Simulation summary

compound; space group; case; theory; remark; result
Zn4GeSiO8; I-4; -; PBEsol; -; lowest zone-centre optic mode frequency (negative when imaginary) 90.00 cm-1
CdHgSe2; P3m1; -; PET-OMAD-S (machine-learned potential); -; lowest zone-centre optic mode frequency (negative when imaginary) 23.76 cm-1
Cd2Zn2S3Te; P3m1; -; Stillinger-Weber (force field); -; lowest zone-centre optic mode frequency (negative when imaginary) 49.35 cm-1
BaAlSi; P-6m2; -; AM05; -; lowest zone-centre optic mode frequency (negative when imaginary) 112.5 cm-1
GeZrO4; P-4m2; -; LDA+U; -; lowest zone-centre optic mode frequency (negative when imaginary) -97.80 cm-1
CuAu-type GaInAs2; -; +1% biaxial strain in (001), no Poisson relaxation; PBEsol; -; lowest zone-centre optic mode frequency (negative when imaginary) 60.07 cm-1
calcite-type InBO3; -; -; r²SCAN; -; lowest zone-centre optic mode frequency (negative when imaginary) 154.8 cm-1
NbTaAl10; R-3; -; PET-OMAD-S (machine-learned potential); -; lowest zone-centre optic mode frequency (negative when imaginary) 135.1 cm-1
hexagonal-diamond Ge; P63/mmc; -0.5% [11-20] uniaxial strain; PET-MAD-S 1.6 (machine-learned potential); -; lowest zone-centre optic mode frequency (negative when imaginary) 60.76 cm-1
FePt2; I4/mmm; in the unit cell of FeNi2; r²SCAN; doubtful; lowest zone-centre optic mode frequency (negative when imaginary) 156.8 cm-1
WMoS4; P-6m2; (0001) in-plane biaxial strain of -1%; PBE+D3(BJ); -; "lowest zone-centre optic mode frequency (negative when imaginary) 33.53 cm-1; ε∞ (isotropic average) 12.09; direction-averaged n(0) 3.477"
Pb2ZrTiO6; Amm2; -; SevenNet-l3i5 (machine-learned potential); -; lowest zone-centre optic mode frequency (negative when imaginary) 21.02 cm-1
HgZnS2; P3m1; in the unit cell of HgZnSe2; PET-OMat-S (machine-learned potential); -; lowest zone-centre optic mode frequency (negative when imaginary) 43.92 cm-1
4H-SiC; P63mc; -; PET-MAD-S 1.6 (machine-learned potential); -; lowest zone-centre optic mode frequency (negative when imaginary) 191.0 cm-1
KBiHf2O6; P4/mmm; -; MACE-MPA-0 (machine-learned potential); -; lowest zone-centre optic mode frequency (negative when imaginary) -160.2 cm-1
CaSrZr2O6; P4/mmm; -; PBE; -; lowest zone-centre optic mode frequency (negative when imaginary) -147.1 cm-1
tetragonal rutile SnO2; -; (110) in-plane biaxial strain of -1.2%; rigid-ion Morse (force field); -; lowest zone-centre optic mode frequency (negative when imaginary) 161.6 cm-1
YScGa2N4; I-4; -; PET-OMat-S+D3(BJ) (machine-learned potential); -; lowest zone-centre optic mode frequency (negative when imaginary) 175.5 cm-1
Re3Mn3In2C2; Pmmm; -; PBEsol; not the ground state; lowest zone-centre optic mode frequency (negative when imaginary) 70.44 cm-1
In2Al3P5; Imm2; -; PET-OMAD-S+D3(BJ) (machine-learned potential); -; lowest zone-centre optic mode frequency (negative when imaginary) 55.15 cm-1
Tl2CdGeTe4; I-42m; -; PBE; -; lowest zone-centre optic mode frequency (negative when imaginary) 20.51 cm-1
Sb2Te3; -; two-dimensional (2D) nanosheet, both in-plane lattice constants changed by -1.5%; PBE; -; lowest zone-centre optic mode frequency (negative when imaginary) 45.02 cm-1
WV2MoO10; P-4; -; PET-OMat-S+D3(BJ) (machine-learned potential); -; lowest zone-centre optic mode frequency (negative when imaginary) 96.98 cm-1
Mg3NH3; Pm-3m; -; LDA; -; lowest zone-centre optic mode frequency (negative when imaginary) 187.2 cm-1